WCr22C6 [Fm-3m] | r2SCAN+SOC | magnetic anisotropy constant 1.05 MJ/m³ | magnetic anisotropy energy 0.092 meV per magnetic atom